{"formula": "reaction CoBr3(g) + e⁻ → CoBr2⁺(g) + Br⁻(g) + e⁻", "xc": "r2SCAN-D4//ωB97X-D3(BJ)", "remark": "not checked against measurements; a ground state's spin is unsure", "thermodynamic energy threshold E_thr at 0 K [eV]": 8.30}
{"formula": "gas-phase dissociative electron attachment e⁻ + SnCpCl3 → SnCl3⁻ + Cp", "xc": "ωB97M-V//ωB97X-D3(BJ)", "remark": "not checked against measurements", "thermodynamic energy threshold E_thr at 0 K [eV]": -1.89}
{"formula": "gas-phase electron-impact dissociative ionization CH2SiH3 + e⁻ → H⁺ + SiH3CH + 2e⁻", "case": "parent molecule: silylmethyl radical", "xc": "r2SCAN-D4//ωB97X-D3(BJ)", "remark": "not checked against measurements", "thermodynamic energy threshold E_thr at 0 K [eV]": 17.92}
{"formula": "the gas-phase ion-pair formation e⁻ + SnF3Br → SnF3⁺ + Br⁻ + e⁻", "xc": "r2SCAN-D4//ωB97X-D3(BJ)", "remark": "not checked against measurements", "thermodynamic energy threshold E_thr at 0 K [eV]": 9.89}